DFT results

When a substitutional Cd impurity at the In site (Cd_{In}) in orthorhombic ordered In0.5Al0.5N (Pmc21, no. 26) (+0.8% biaxial strain in the (001) plane (indexed on the ordered cell), 1 in 8) is calculated with revPBE+D3(BJ), the net spin moment of the cell is 0.967 μB and the largest spin moment on one atom is 0.234 μB.
When a neutral O vacancy (next to 4 La) in La2Sn2O7 (Fd-3m) (44-atom cell) is calculated with PBEsol+D3(BJ) (remark: doubtful), the net spin moment of the cell is 0.330 μB and the largest spin moment on one atom is 0.104 μB.
When a neutral Sr vacancy (V_{Sr}) in tetragonal ordered SrHf0.5Ti0.5O3 (I4/m, no. 87) (40-atom host supercell) is calculated with PBE (remark: doubtful), the net spin moment of the cell is 0.433 μB and the largest spin moment on one atom is 0.028 μB.
We ran r2SCAN+rVV10 on a substitutional Au impurity at the Pt site (Au_{Pt}) (6-fold site) in rhombohedral Pt2KSe3 (R-3m, no. 166) (1 out of 8) (remark: doubtful) and found that its net spin moment of the cell is 1 μB and its largest spin moment on one atom is 0.193 μB.
When a substitutional Nb impurity at the Mo site (Nb_{Mo}) in cubic disodium molybdate (1 out of 8) is calculated with PBEsol, the net spin moment of the cell is 1 μB and the largest spin moment on one atom is 0.176 μB.
We ran PBE on a substitutional Ag impurity at the Si site (Ag_{Si}) (site 2 of 4) in monoclinic silicon(IV) oxide (C2, no. 5) (25% Ag substitution) and found that its net spin moment of the cell is 1 μB and its largest spin moment on one atom is 0.299 μB.
We ran LDA on a substitutional Sn impurity at the Al site (Sn_{Al}) in wurtzite aluminium arsenide (P63mc, no. 186) (1 out of 24) (remark: doubtful) and found that its net spin moment of the cell is 0.000 μB and its largest spin moment on one atom is 0.000 μB.
We ran r2SCAN on Au substituting for Mg in zinc-blende MgSe (F-43m) (1 in 27) and found that its net spin moment of the cell is 1 μB and its largest spin moment on one atom is 0.261 μB.
We ran LDA on a substitutional Co impurity at the Ni site (Co_{Ni}) (site 1 of 2) in monoclinic Ni2Ti2Li3O8 (C2/m, no. 12) (1 out of 4) and found that its net spin moment of the cell is 5 μB and its largest spin moment on one atom is 1.439 μB.
We ran LDA on a substitutional Zn impurity at the Ga site (Zn_{Ga}) (site 3 of 4) in trigonal ordered GaTe0.25Se0.5S0.25 (P3m1, no. 156) (1 out of 16) (remark: doubtful: a missing or small moment may come from starting with too little spin, or none) and found that its net spin moment of the cell is 0.000 μB and its largest spin moment on one atom is 0.000 μB.
When a neutral Cd vacancy in CdZnSn2O6 (R3) (40-atom cell) is calculated with PBE, the net spin moment of the cell is 2.001 μB and the largest spin moment on one atom is 0.186 μB.
We ran PBE+D3(BJ) on Sn substituting for Sb (site 1 of 2) in a sheet of Bi2Sb4Se3Te6 (12.5% Sn) (remark: doubtful) and found that its net spin moment of the cell is 0.278 μB and its largest spin moment on one atom is 0.043 μB.
We ran SCAN on a substitutional F impurity at the O site (F_{O}) (next to 2 Al) in rhombohedral scandium orthoaluminate (R32, no. 155) (16.7% F substitution) and found that its net spin moment of the cell is 1 μB and its largest spin moment on one atom is 0.404 μB.
We ran vdW-DF-C09 on a substitutional Pb impurity at the Ga site (Pb_{Ga}) (next to 1 As and 3 P) in trigonal AlGa2P2As (P3m1, no. 156) (1 out of 8) (remark: doubtful: the moment doesn't fit the electron count, so bands are partly filled on this k-mesh) and found that its net spin moment of the cell is 0.535 μB and its largest spin moment on one atom is 0.094 μB.
When Hg substituting for Ag in Ag2ClBr (R-3m) (1 in 14) is calculated with r2SCAN, the net spin moment of the cell is 0.926 μB and the largest spin moment on one atom is 0.283 μB.
When a substitutional Pb impurity at the Li site (Pb_{Li}) in tetragonal ordered Na0.5Li0.5Ba0.75Sr0.25H3 (P-4m2, no. 115) (1 out of 4) is calculated with PBE (remark: doubtful: the moment doesn't fit the electron count, so bands are partly filled on this k-mesh), the net spin moment of the cell is 0.705 μB and the largest spin moment on one atom is 0.072 μB.
We ran RPBE+D3 on a substitutional C impurity at the N site (C_{N}) in hexagonal GaBNP (P-6m2, no. 187) (1 out of 9) and found that its net spin moment of the cell is 1 μB and its largest spin moment on one atom is 0.219 μB.
We ran r2SCAN on a substitutional Ge impurity at the P site (Ge_{P}) in tetragonal aluminium thiophosphate (I-4, no. 82) (12.5% Ge substitution) and found that its net spin moment of the cell is 0.998 μB and its largest spin moment on one atom is 0.095 μB.
We ran PBE on a neutral Hg vacancy (V_{Hg}) in trigonal ordered Mg0.25Hg0.25Zn0.5S (P3m1, no. 156) (32-atom host supercell) (remark: doubtful) and found that its net spin moment of the cell is 0.150 μB and its largest spin moment on one atom is 0.037 μB.
We ran PBE on a substitutional Mg impurity at the Al site (Mg_{Al}) (site 1 of 4) in trigonal Al2GaN3 (P3m1, no. 156) (25% Mg substitution) (remark: doubtful: the moment doesn't fit the electron count, so bands are partly filled on this k-mesh) and found that its net spin moment of the cell is 0.889 μB and its largest spin moment on one atom is 0.554 μB.
When a substitutional vanadium impurity at the Sn site (site 1 of 2) in trigonal ordered Sn0.75Ge0.25Se2 (P-3m1, no. 164) (1 out of 9) is calculated with optB88-vdW+U (remark: doubtful: the moment doesn't fit the electron count, so bands are partly filled on this k-mesh), the net spin moment of the cell is 1.788 μB and the largest spin moment on one atom is 1.887 μB.
When a neutral Zn vacancy (V_{Zn}) (site 3 of 4) in rhombohedral ordered Mg0.2Zn0.8S0.8Se0.2 (R3m, no. 160) (30-atom host supercell) is calculated with PBEsol (remark: doubtful: the moment doesn't fit the electron count, so bands are partly filled on this k-mesh), the net spin moment of the cell is 0.535 μB and the largest spin moment on one atom is 0.111 μB.
We ran PBE on a neutral Ga vacancy (V_{Ga}) (next to 4 P) in tetragonal ordered GaP0.4As0.6 (I-4m2, no. 119) (30-atom host supercell) and found that its net spin moment of the cell is 0.920 μB and its largest spin moment on one atom is 0.084 μB.
When a neutral In vacancy (V_{In}) in a sheet of indium(II) telluride (36-atom host supercell) is calculated with LDA (remark: doubtful), the net spin moment of the cell is 0.000 μB and the largest spin moment on one atom is 0.000 μB.